When Ir₄ZrY₃ [P4/mmm] is calculated with r2SCAN meta-GGA, the electric field gradient (EFG) Vzz at zirconium nuclei is 0.84 ×10²¹ V/m², the quadrupole asymmetry parameter for zirconium is 0.00, the abs(CQ) for Zr is 3.58 MHz and the maximum zirconium nuclear quadrupole resonance (NQR) frequency is 1.08 MHz.
We ran r2SCAN meta-GGA on Ga₄ZnNi [I4/mcm] and found that its formation energy per atom is -0.15 eV per atom.
When RbFrI₂ [R3̄m] is calculated with r2SCAN+rVV10 shifted to the HSE06 gap, the RI at 589 nm (polarization ⊥ c) is 1.75 and the n (E ∥ c, λ = 589 nm) is 1.76.
We ran r2SCAN+rVV10 on La₆P₂TeS₃ [C2/m] and found that its bulk elastic modulus is 78 GPa.
We ran r2SCAN+U on MnTa3(PO4)6 [P1] and found that its n(Mn 3d) per atom summed over filled states is 4.8, its DOS-weighted average of E − E_VBM over occupied Mn 3d states is -3.70 eV, its n(Ta 5d) per atom summed over filled states is 2.3, its DOS-weighted average of E − E_VBM over occupied Ta 5d states is -5.85 eV, its n(P 3p) per atom summed over filled states is 1.0 and its DOS-weighted average of E − E_VBM over occupied P 3p states is -6.32 eV.
When PbInFr [P4/nmm] is calculated with r2SCAN meta-GGA, the N(EF) is 0.27 per eV per atom.
When MgTi₂O₁₀P₂ [Fdd2] is calculated with r2SCAN meta-GGA, the formation energy per atom is -2.84 eV per atom.
When InRhMg₂ [P6₃/mmc] is calculated with r2SCAN meta-GGA, the 450 nm reflectance is 46 %, the 550 nm reflectance is 57 %, the 633 nm reflectance is 51 % and the 650 nm reflectance is 51 %.
When Al₂ZnPdLa [Imm2] is calculated with r2SCAN meta-GGA, the n(La 5d) per atom summed over filled states is 2.2, the EF-referenced center of mass of the occupied La 5d partial DOS is -2.09 eV, the n(La 4f) per atom summed over filled states is 0.1, the EF-referenced center of mass of the occupied La 4f partial DOS is -1.58 eV, the n(Pd 4d) per atom summed over filled states is 9.4 and the EF-referenced center of mass of the occupied Pd 4d partial DOS is -3.40 eV.
When SnCrAgSe₄ [Imma] is calculated with r2SCAN meta-GGA, the energy offset ΔE to the next same-spin valence band is 0.00 eV.
When Pt2SnBi2 [P21/m] is calculated with r2SCAN+rVV10, the Pt–Sn nearest-neighbor distance is 2.66 Å and the Pt–Bi nearest-neighbor distance is 2.73 Å.
When GaCoHf₄ [P4/mcc] is calculated with r2SCAN meta-GGA, the magnetic moment per atom is 0.00 Bohr magnetons per atom.